Computed values

ωB97M-V//r2SCAN+rVV10 predicts that the reaction OH* + FC6H4NH2 → C6H5FN* + H2O on amorphous Al2O3 with 7.2 OH/nm² (1.11 nm² cell) (remark: r2SCAN+rVV10 missed its lab check on barriers; one patch of a glass that a learned potential made; the slab has a lower form) has an activation energy E_a referenced to the adsorbed state of 1.70 eV and a transition-state energy referenced to the reactants at infinite separation of 0.16 eV.

optB88-vdW//r2SCAN+rVV10 gives the reaction Ru(CO)3(tmm·H)* + H2 → RuH(CO)3(tmm·H)* + H* (with that H on an atom that held the fragment, and then RuC7H8O3 leaves to the gas) on OH-terminated a-Ta2O5 (4.7 groups/nm²) following O–H* + Ru(tmm)(CO)3(g) → O–Ru(CO)3(tmm·H)* (1.27 nm² cell) (remark: not checked against measurements; one patch of a glass that a learned potential made; the slab has a lower form) an activation energy E_a referenced to the adsorbed state of 1.05 eV, a transition-state energy referenced to the reactants at infinite separation of 0.76 eV, a ΔE_rxn (separated reactants → adsorbed products) of -0.77 eV, a ΔE_rxn (separated reactants → separated products) of 0.48 eV and a reaction energy for desorption of the gaseous product of 1.25 eV.

rev-vdW-DF2//r2SCAN+rVV10 predicts that the reaction OH* + PhCOOH → C7H5O2* + H2O (PhCOOH = benzoic acid) on amorphous SiO2 with 4.1 OH per nm² (1.45 nm² cell) (remark: r2SCAN+rVV10 missed its lab check on barriers; an unconfirmed saddle; one patch of a glass that a learned potential made; the slab has a lower form) has an activation energy E_a referenced to the adsorbed state of 1.13 eV and a transition-state energy referenced to the reactants at infinite separation of -0.22 eV.

HSE06-D3(BJ)//r2SCAN+rVV10 gives the reaction SiH2Cl* → SiHCl* + H* (decomposition of an adsorbed fragment; the group's H moves to a surface Ge atom that is three or more bonds from its site, and its Si atom bonds to a surface Ge atom that is three or more bonds from its site) at the two atoms of one dimer (Ge-SiH2Cl and Ge-Cl) on Si(001) 2×1 surface with the first layer replaced by Ge, without co-adsorbates (2.36 nm² cell) (remark: r2SCAN+rVV10 missed its lab check on barriers; a lower path may exist; a state with two lone dangling bonds may have a lower, spin-polarized form) a forward activation energy of 2.22 eV.

optB88-vdW//r2SCAN+rVV10 predicts that the reaction O-H* + Ru(cymene)(chd) → O-Ru(cymene)(chd·H)* (Ru(cymene)(chd) = (1,3-cyclohexadiene)(p-cymene)ruthenium) on β-phase Si3N4(0001) covered by 6.0 OH and 6.0 NH per nm² (1.50 nm² cell) (remark: r2SCAN+rVV10 missed its lab check on barriers; a lower path may exist; the slab has a lower form) has an activation energy E_a referenced to the adsorbed state of 1.41 eV and a transition-state energy referenced to the reactants at infinite separation of 0.38 eV.

ωB97M-V//r2SCAN+rVV10 predicts that the reaction N-GaMe2* + NH3 → N-GaMe(NH2)* + CH4 (co-reactant's ligand exchange; following N-H* + GaMe3 → N-GaMe2* + CH4; the grafted Ga is bonded to one N and one NH2 of the surface) on NH2/H-terminated GaN(10-10), with one NH2 per surface Ga and one H per surface N (0.99 nm² cell) (remark: r2SCAN+rVV10 missed its lab check on barriers) has an E_a (relative to the adsorbed state) of 2.22 eV, an apparent barrier referenced to separated reactants of 1.75 eV and an E_a,rev (from adsorbed products) of 2.04 eV.

RPBE//r2SCAN+rVV10 gives the reaction MoO2Cl2 → MoOCl* + O* + Cl* (in which further bonds part too) on clean C54-TiSi2(001) (1.57 nm² cell) (remark: r2SCAN+rVV10 missed its lab check on barriers; a lower path may exist; other bonds change too; the slab has a lower form) an activation energy E_a referenced to the adsorbed state of 0.31 eV and a transition-state energy referenced to the reactants at infinite separation of -3.18 eV.

ωB97M-V//r2SCAN+rVV10 predicts that the reaction WF6 → WF5* + F* on amorphous HfO2 with 6.7 OH/nm² (1.19 nm² cell) (remark: r2SCAN+rVV10 missed its lab check on barriers; a higher saddle may lie on the way; includes a rearrangement of the surface; one patch of a glass that a learned potential made; other bonds change too) has an activation energy E_a referenced to the adsorbed state of 0.91 eV.

r2SCAN+rVV10 gives the reaction Mo(CO)5* + H2 → Mo(CO)4(H2)* + CO on amorphous MoO3 with 4.1 OH per nm² (a model of molybdenum's native oxide), carrying the product of Mo(CO)6 → Mo(CO)5* + CO (1.46 nm² cell) (remark: not checked against measurements; from a constrained structure, not a true saddle; one patch of a glass that a learned potential made; the precursor's own reaction is doubtful) an activation energy E_a referenced to the adsorbed state of 1.37 eV and a transition-state energy referenced to the reactants at infinite separation of 1.24 eV.

RPBE//r2SCAN+rVV10 gives the ligand transfer F* + HCl → Cl* + HF, which hands Cl to a top Ga atom (originally bonded to 3 F and 2 O) on fluorine-passivated β-Ga2O3(010) with 11.6 fluorine atoms per nm² (1.37 nm² cell) (remark: r2SCAN+rVV10 missed its lab check on barriers; a higher saddle may lie on the way; the saddle covers only a later part of the step; the saddle may be that of another motion; the surface is metastable, as it has a lower form) an activation barrier relative to the initial state of 0.15 eV, an energy of the TS referenced to the separated reactants of -0.02 eV and an effective barrier including desorption, defined as the largest rise from any state to a later state of 0.49 eV.

r2SCAN+rVV10 gives the reaction H* + H* → H2(g) (recombinative desorption) at the two atoms of one dimer (C-H and C-H) on H-covered diamond(001)-2×1 (1.01 nm² cell) (remark: this method missed its lab check on barriers; a spin crossing wasn't calculated; its electronic state is in doubt; the saddle may be that of another motion) a forward activation energy of 4.51 eV, an E_a,rev (from adsorbed products) of 0.74 eV and an energetic span of the reaction path, desorption included (largest rise from any state to a later one) of 4.51 eV.

HSE06-D3(BJ)//r2SCAN+rVV10 gives the reaction BH2* → BH* + H* (decomposition of an adsorbed fragment; the group's H moves to a surface Si atom that is three or more bonds from its site, and its B atom bonds to a surface Si atom that is two bonds from its site) at the two atoms of one dimer (Si-BH2 and Si-H) on otherwise clean Si(001)-2×1 (2.36 nm² cell) (remark: r2SCAN+rVV10 missed its lab check on barriers; a bare dimer is flat rather than buckled in some state; a spin crossing wasn't calculated; a structure isn't fully relaxed; its electronic state is in doubt; the surface rearranged as it relaxed) a forward activation energy of 1.94 eV and a reverse barrier of 2.38 eV.

optB88-vdW//r2SCAN+rVV10 gives the reaction O-H* + MoCl5 → O-MoCl4* + HCl at a full inhibitor layer of trimethoxy(propyl)silane (bound by Si(nPr)(OMe)3 + H* → SiC5H13O2* + CH4O; 1.8 per nm²), less one molecule per cell, on TiN(111) covered by a complete O layer continuing the N sublattice, with H on one third of the O atoms (1.62 nm² cell) (remark: not checked against measurements; the adsorbed precursor is ionized, so this holds only at about one per cell) an activation energy E_a referenced to the adsorbed state of 0.79 eV.

HSE06-D3(BJ)//r2SCAN+rVV10 predicts that the ligand transfer F* + SiCl4 → Cl* + SiFCl3, which hands Cl to the added Al atom (originally bonded to 5 F; already with 1 Cl in place of as many F) on α-AlF3(01-12) with one added AlF3 unit (1.92 nm² cell) (remark: r2SCAN+rVV10 missed its lab check on barriers; a lower path may exist; the barrier may be largely the molecule's release from another site) has an activation energy E_a, referenced to the adsorbed state of 1.28 eV, an energy of the TS referenced to the separated reactants of 0.65 eV, a reverse activation barrier relative to the adsorbed products of 1.60 eV and an effective barrier including desorption, defined as the largest rise from any state to a later state of 1.28 eV.

optB88-vdW//r2SCAN+rVV10 gives the reaction O-H* + RuO4 → O-RuO3(OH)* on disordered RuO2 layer on Ru(0001), with 3.8 OH per nm² (a model of ruthenium's native oxide) (1.57 nm² cell) (remark: r2SCAN+rVV10 missed its lab check on barriers; a structure isn't fully relaxed; includes a rearrangement of the surface; its electronic state is in doubt; one patch of a glass that a learned potential made) an activation energy E_a referenced to the adsorbed state of 0.72 eV.

r2SCAN+rVV10 gives the etch step *ReCl4 + *Cl → ReCl5(g) (the Re is an adatom, and takes Cl from the terrace) on (0001) surface of rhenium carrying 3.8 Cl per nm² on the terrace (1.05 nm² cell) (remark: not checked against measurements; a higher saddle may lie on the way) a barrier height of 0.73 eV and a reverse activation barrier relative to the adsorbed products of 0.22 eV.

rev-vdW-DF2//r2SCAN+rVV10 predicts that the reaction N2(g) → N2* (addition to dangling bonds; one N atom bonds to each site) at two neighbouring top atoms (bare C and bare C) on otherwise H-covered (000-1) surface of 4H-SiC (0.98 nm² cell) (remark: r2SCAN+rVV10 missed its lab check on barriers; a spin crossing wasn't calculated; its electronic state is in doubt) has an E_a (relative to the adsorbed state) of 0.43 eV, an apparent barrier referenced to separated reactants of 0.32 eV, a reverse barrier from an intermediate of 0.75 eV and an overall reaction barrier, maximum energy rise from any state to a subsequent state of 0.43 eV.

RPBE//r2SCAN+rVV10 gives the etch step CH3F(g) → CH3 (on 1 O) + F (on 1 Ir) (CH3F breaking its C-F bond) on adsorbate-free IrO2(110) (1.20 nm² cell) (remark: not checked against measurements; a lower path may exist; a structure isn't fully relaxed) an activation energy E_a, referenced to the adsorbed state of 1.27 eV, an energy of the TS referenced to the separated reactants of 1.03 eV and a reverse barrier of 2.51 eV.

optB88-vdW//r2SCAN+rVV10 gives the reaction N-H* + HfCp(NMe2)3 → N-Hf(NMe2)3* + CpH (HfCp(NMe2)3 = (cyclopentadienyl)tris(dimethylamido)hafnium) on AlN(0001) with θ(NH2) = 0.75 and θ(NH3) = 0.25 per top-layer Al atom (1.00 nm² cell) (remark: r2SCAN+rVV10 missed its lab check on barriers; a lower path may exist; the polar slab has an unscreened field) an activation energy E_a referenced to the adsorbed state of 3.16 eV and a transition-state energy referenced to the reactants at infinite separation of 2.17 eV.

r2SCAN+rVV10 gives the reaction H2 → H* + H* (on the surface's metal atoms) on (2×1)-O/W(110) with 1/2 ML of O at 3-fold sites (1.13 nm² cell) (remark: this method missed its lab check on barriers) an activation energy E_a referenced to the adsorbed state of 0.07 eV and a transition-state energy referenced to the reactants at infinite separation of 0.00 eV.

rev-vdW-DF2//r2SCAN+rVV10 gives the reaction [C2H2O2]H* + RuO4 → [C2H2O2]ORuO2(OH)* at a full inhibitor layer of acetic acid (bound by AcOH → C2H3O2* + ½ H2; 6.7 per nm²) on clean Cu(111) (1.48 nm² cell) (remark: not checked against measurements; from a constrained structure, not a true saddle; the adsorbed precursor is ionized, so this holds only at about one per cell) an activation energy E_a referenced to the adsorbed state of 0.37 eV.

RPBE//r2SCAN+rVV10 gives the reaction OH* + EtSH → SEt* + H2O (surface group's replacement) on hydroxylated bixbyite In2O3(111), with 3.4 bridging OH per nm² (1.78 nm² cell) (remark: not checked against measurements; a barrierless path may exist; a higher saddle may lie on the way; the saddle covers only a later part of the step) an activation barrier from the start of the path of 0.31 eV, an apparent barrier referenced to separated reactants of -0.01 eV, an E_a,rev (from adsorbed products) of 0.65 eV and an energetic span of the reaction path, desorption included (largest rise from any state to a later one) of 0.37 eV.

HSE06-D3(BJ)//r2SCAN+rVV10 predicts that the reaction O-H* + MoOCl4 → O-MoOCl3* + HCl on amorphous TiO2 with 4.1 OH/nm² (1.46 nm² cell) (remark: r2SCAN+rVV10 missed its lab check on barriers; a lower path may exist; one patch of a glass that a learned potential made) has an activation energy E_a referenced to the adsorbed state of 0.65 eV and a transition-state energy referenced to the reactants at infinite separation of -0.70 eV.

ωB97M-V//r2SCAN+rVV10 gives the reaction NH3(g) + CH3* → NH2* + CH4(g) (exchange with a surface group; the molecule's H atom bonds to the surface group's C atom, and the rest of the molecule stays on the surface) at a surface Ga atom on otherwise adsorbate-free Al0.25Ga0.75N(10-10) surface (a neighbouring N bears H, 1.29 nm² cell) (remark: not checked against measurements; a higher saddle may lie on the way; one random arrangement of the alloy; the barrier may be largely the molecule's release from another site; the saddle covers only a later part of the step) an E_a (relative to the adsorbed state) of 1.66 eV, an apparent barrier referenced to separated reactants of 0.00 eV and an E_a,rev (from adsorbed products) of 0.74 eV.